Computed values

| crystal | symmetry | case | functional | remark | isotropic HFCC of ²⁹Si [MHz] | axial component b of the ²⁹Si hyperfine tensor (A∥ = a + 2b) [MHz] |
|---|---|---|---|---|---|---|
| silicon (Si) | - | Ga_Si–Au_Si pair, charge +1, spin 1/2, about Cs symmetry, nucleus: Si with 3 Si at 2.34 to 2.37 Å and 1 Ga at 2.39 Å, 6.12 Å from the atom with the most spin | r2SCAN on HSE06 geometries | the isotropic part lacks core polarization | -16.5 | -4.88 |
| β-silicon nitride | P6_3/m, hexagonal | Si_N–C_N pair, charge -1, spin 1/2, on the N site with 3 Si at a mean 1.73 Å and the N site with 3 Si at a mean 1.73 Å, about C1 symmetry, nucleus: Si with 3 N at 1.73 to 1.76 Å and 1 Si at 2.11 Å, with the most spin | DD-PBE0 on HSE06 geometries | this charge is never the stable one; the isotropic part lacks core polarization | -102 | -12.4 |
| 4H-silicon carbide | - | Sc_Si–As_Si pair, 4H polytype, charge +1, spin 1/2, on the hexagonal site of Si and the quasi-cubic site of Si, about Cs symmetry, nucleus: Si with 4 C at 1.87 to 1.89 Å, 4.5 Å from the atom with the most spin, mean of 2 alike | HSE06 | the isotropic part lacks core polarization | -6.45 | -2.56 |
| low quartz (silica) | - | Li_i–C_O pair, charge 0, spin 1/2, about C1 symmetry, nucleus: Si with 3 O at 1.61 to 1.63 Å and 1 C at 1.83 Å, 1.83 Å from the atom with the most spin | PBEsol on HSE06 geometries | the isotropic part lacks core polarization | 38.2 | -1.42 |
| zircon-type hafnium silicate | - | Vac_O–La_Hf pair, charge -2, spin 1/2, about Cs symmetry, nucleus: Si with 3 O at 1.70 to 1.72 Å, 2.99 Å from the atom with the most spin | PBEsol on HSE06 geometries | the isotropic part lacks core polarization | -90.8 | -9.22 |